First-principles data

crystal, symmetry, method, remark, formation energy referenced to the Immm phases of OsOCl2 and OsOBr2 [meV atom⁻¹]
ordered OsOBr0.5Cl1.5, C2, MACE-MPA-0 (machine-learned potential), doubtful: it includes the strain energy of another functional's geometry, -3.712